Calculated properties

monoclinic La3PTe2 in #12 by r2SCAN, from the optical spectrum → free-carrier plasma energy 3.16 eV
orthorhombic ordered ScIn1.5Al0.5 in #65 by r2SCAN, from the optical spectrum → free-carrier plasma energy 4.27 eV
orthorhombic Al3Sc7 in #71 by r2SCAN, from the optical spectrum → free-carrier plasma energy 2.18 eV
tetragonal Os2TaTm in #123 by r2SCAN, from the optical spectrum → free-carrier plasma energy 3.70 eV
tetragonal TiHfSb in #139 by r2SCAN, from the optical spectrum → free-carrier plasma energy 3.57 eV
cubic perovskite BiBaO3 by r2SCAN, from the optical spectrum → free-carrier plasma energy 4.06 eV
hexagonal Sc5P3 in #193, wavelength: 520, thickness: 10 by r2SCAN+rVV10, from the optical spectrum → free-carrier plasma energy 2.50 eV
cubic SnCoSi in #216 by r2SCAN, from the optical spectrum → free-carrier plasma energy 5.82 eV
tetragonal Co4Fe3Si in #139 by r2SCAN, from the optical spectrum → free-carrier plasma energy 5.76 eV
cubic SnHo3N in #221 by r2SCAN, from the optical spectrum → free-carrier plasma energy 4.39 eV
BaCdGa3 in I-4m2 by r2SCAN, from the optical spectrum → free-carrier plasma energy 4.67 eV
orthorhombic IrRu3O8 in #71 by r2SCAN, from the optical spectrum → free-carrier plasma energy 2.55 eV